Compound  Space group  Case  Functional  Result  lab value
zinc-blende GaSb  F-43m  -  r²SCAN+rVV10  D_calc 5.59 g/cc; energy above the lowest-energy combination of other phases -206 meV atom⁻¹; cohesive energy 3.12 eV/atom  density = 5.6 g/cm³, cohesive energy = 2.96 eV per atom (heats of formation)
AlTi₃B₄  Pmmm  -  r²SCAN+rVV10  incompressibility 204 GPa  -
Zr15MnSi16  C2  -  DFT-LDA  cell volume per atom 16.7 Å³ per atom  -
ThRu3Si2  P6/mmm  (10-11) surface  r²SCAN+rVV10  specific surface energy 2.39 J/m²  -
Fe₇Ge₃  C2/m  -  r²SCAN+rVV10  particle elongation (Gibbs–Wulff construction) 1.03; particle flatness (Wulff model) 1.104; dominant facet family's share of the equilibrium crystal shape (ECS) area 32 %; ⟨γ⟩_Wulff 1.75 J/m²; formation energy of a 5 nm nanoparticle 0.147 eV/atom; Wulff shape sphericity Ψ 0.93  -
Ga₂Zr₂Mg  P4/mbm  (310) surface plane  r2SCAN meta-GGA  work function 3.93 eV  -
Ca4PtZn3  Pmm2  -  r2SCAN meta-GGA  magnetization M 0.00 Bohr magnetons per atom  -
ordered Mg₀.₅Hg₀.₂₅Zn₀.₂₅Te  I4̄2m  -  r2SCAN meta-GGA  D_calc 5.23 g/cc; energy above the lowest-energy combination of other phases 14 meV atom⁻¹; cohesive energy 2.51 eV/atom  -